Computed values

BN (space group F-43m)
functional: PET-OMat-S+D3(BJ) (machine-learned potential)
incompressibility: 378 GPa
experiment: bulk modulus 400 GPa (cubic)

K3NiCrO4 (space group Cmcm)
functional: r2SCAN
highest spin moment of any atom: 2.960 Bohr magnetons

PbLaTi2O6 (space group R32)
functional: AM05
density of states within about 0.2 eV of the Fermi energy: 0.290 states/eV per atom

cubic perovskite YAlO3 (space group Pm-3m), at a pressure of 5 GPa
functional: GW (G₀W₀@PBE)
calculated smallest direct gap: 5.368 eV

FeNiB2 (space group Amm2), -2.4% equibiaxial strain in (001)
functional: PBE
maximum first-shell bond length around iron: 2.158 Å
lattice strain perpendicular to the (001) planes: 2.011 %

MgCuO2 (space group P-6m2)
functional: r2SCAN
N(EF): 0.358 states/eV per atom
mean Fermi velocity ⟨vF⟩: 3.382 10⁵ m/s
near-EF spin polarization: -2.01 %
highest spin moment of any atom: 0.335 Bohr magnetons

C49 HfSi2 (space group Cmcm)
functional: PET-MAD-S 1.6 (machine-learned potential)
heat of formation: -0.56 eV atom⁻¹

W2Mo2GeSi7 (space group P4mm), -2.4% equibiaxial strain in (001)
functional: revTPSS
density of states within about 0.4 eV of the Fermi energy: 0.136 states/eV per atom

TaVN2 (space group P4/mmm)
functional: WC
remark: doubtful
density of states within about 0.2 eV of the Fermi energy: 0.710 states/eV per atom

NiAl2 (space group P-3m1), +1% equibiaxial strain in (0001)
functional: MS2
density of states within about 0.2 eV of the Fermi energy: 0.406 states/eV per atom
strain energy per atom: 2.154 meV atom⁻¹
average in-plane normal stress (+ tensile, − compressive): 2.374 GPa

Te (space group Pm-3m)
functional: PBEsol
incompressibility: 60 GPa
experiment: Te (P3121): bulk modulus 23 GPa (measurement temperature between 1 and 300 K)

K4ZnAsP (space group R3m), [11-20] axis strained uniaxially by +1.5%
functional: PBE0@PBE
calculated energy band gap: 2.10 eV